{"compound": "Zr4CN", "space_group": "Cmmm, orthorhombic", "system": "(010) face, 7.7 Å thick film", "method": "DFT-PBEsol", "work function [eV]": 3.3}
{"compound": "CoNi3Si4", "system": "slab model of the (100) surface, film thickness ~8 Å, plane indexed on the ordered lattice, Al replacing the outermost Si atoms", "method": "DFT-PBE", "work function [eV]": 4.5}
{"compound": "rutile VO2", "space_group": "P42/mnm", "system": "(001) surface, 7.1 Å film", "method": "RPBE", "work function [eV]": 4.8, "experiment": "VO2 (P21/c): work function 4.81 eV"}
{"compound": "PtSeTe", "space_group": "P3m1, trigonal", "system": "(11-20) face, 9.8 Å thick film", "method": "DFT-PBEsol", "work function [eV]": 4.8}
{"compound": "ZrTa4C5", "space_group": "C2/m, monoclinic", "system": "(100) face, 13.7 Å thick film", "method": "DFT-PBEsol", "work function [eV]": 4.5, "experiment": "Ta0.8Zr0.2C (alloy): work function 4.01 eV (polycrystal, 1800 K, effective work function for A = 120 A/cm2/K2, vacuum hot-pressed, thermionic emission)"}
{"compound": "PbBi", "system": "slab model of the (010) surface, film thickness ~13 Å, plane indexed on the ordered lattice, Sn replacing the outermost Pb atoms", "method": "DFT-PBEsol", "work function [eV]": 3.9}
{"compound": "TaSiAs", "space_group": "P4/nmm", "system": "(100) surface, 5.3 Å film", "method": "DFT-PBE", "work function [eV]": 4.7}
{"compound": "ordered FeS0.5Se0.5", "space_group": "P4mm, tetragonal", "system": "2D form, 2L", "method": "PBE+D3(BJ)", "remark": "doubtful", "work function [eV]": 4.8}
{"compound": "HfSSe", "system": "I substituting for S in a sheet, 14.3% I", "method": "hybrid DFT (HSE06)", "remark": "doubtful: differences from other cells or methods may come from unequal k-meshes, smearings or other settings", "work function [eV]": 4.6}
{"compound": "TiGeSb", "system": "slab model of the (100) surface, ca. 7 Å thick, outermost antimony exchanged for tin", "method": "DFT-PBE", "work function [eV]": 4.1}
{"compound": "CdAl", "space_group": "R-3m", "system": "(10-10) surface, 3.4 Å film", "method": "DFT-PBEsol", "work function [eV]": 4.3}
{"compound": "Ni3In2Sb2", "space_group": "C2/m, monoclinic", "system": "(001) face, 9.9 Å thick film", "method": "DFT-PBEsol", "work function [eV]": 3.9}